Calculated properties

ScRuFe2O6 (space group R3); rSCAN; volume 10.6 Å³ per atom
ordered GdPd$_3$Ga$_{1.5}$Al$_{7.5}$ (space group No. 155); PBE+U; net spin moment 0.00 μB/atom
Ti2VCu3 (space group P3m1), at 2 GPa; rev-vdW-DF2; average DOS within approximately ±0.2 eV of the Fermi level 0.867 states/eV per atom
tin diiodide (SnI$_2$), isolated sheet; rSCAN; E$_{vac}$ − E$_{VBM}$ 6.01 eV
Rb2MnTe2 (space group Ibam); PBEsol; net spin moment 1.00 μB/atom
Ga$_3$P$_2$Sb (space group No. 156); PBEsol; elastic stiffness constant C$_{33}$ 147.3 GPa; elastic stiffness constant C$_{44}$ 36.64 GPa; ν$_H$ 0.254; Vickers hardness H$_V$ from an empirical formula 6.175 GPa; v$_L$ (polycrystal) 5.091 km/s; shear sound speed (polycrystalline) 2.925 km/s
Al$_2$GaP$_2$As (space group No. 156); PBE0@PBE; calculated electronic band gap 2.54 eV
aluminum thiophosphate (AlPS$_4$) (space group No. 23), +0.8% biaxial strain in the (001) plane; r2SCAN+D3(BJ); calculated E$_g$ (direct) 3.025 eV
CrWFe2Ga4Ge4 (space group I-42m); PBE (remark: doubtful: it includes the strain energy of another functional's geometry); enthalpy of formation 0.03 eV atom⁻¹
CdSn$_2$Se$_2$Te (space group No. 44); PBEsol; volume 26.7 Å³ per atom
ordered BaAl$_2$As$_{0.5}$P$_{1.5}$ (space group No. 4), -1.5% uniaxial strain along [100]; PBE+D4; volume 23.8 Å³ per atom
Zr$_2$MoRu$_3$Si$_3$ (space group No. 38), +1.5% biaxial strain in the (001) plane; PBEsol; average DOS within approximately ±0.2 eV of the Fermi level 0.622 states/eV per atom; strain energy 7.188 meV atom⁻¹; half-trace of the in-plane stress tensor (compression negative) 5.128 GPa
CoNi$_2$Si$_6$ (space group No. 164), +0.5% biaxial strain in the (0001) plane; PBE; lattice parameter a 3.839 Å; c lattice constant 9.311 Å; density 4.817 g/cc; mean nearest-neighbour distance 2.320 Å; min. Si–1NN distance 2.285 Å; maximum first-shell Si–neighbour separation r$_{max}$ 2.712 Å
ordered PbHf$_{0.5}$Ti$_{0.5}$O$_3$ (space group No. 123), at 5 GPa; PBEsol; calculated E$_g$ (direct) 1.593 eV
ordered InTe$_{0.5}$Se$_{0.5}$ (space group No. 186); GW (G0W0@PBE); calculated electronic band gap 0.63 eV
Ag$_2$B$_3$ (space group No. 194); PET-OMat-S (machine-learned potential); volume 11.8 Å³ per atom